| Formula | Symmetry | Case | Method | Remark | I vacancy migration barrier along the lowest-energy path [eV] |
|---|---|---|---|---|---|
| I2 Sb2 V1 | P-3m1, No. 164 | ion: I, by: vacancy, directions: 1 | r²SCAN+rVV10 (on a learned potential's structures, which DFT didn't relax again where its forces were small, with any size correction from that potential's own relaxations) | - | 1.25 |
| Cs2SnI6 | Fm-3m | ion: I, by: vacancy, directions: 1 | r²SCAN+rVV10 (on a learned potential's structures, which DFT didn't relax again where its forces were small, with any size correction from that potential's own relaxations) | here with no correction for the supercell's size | 0.53 |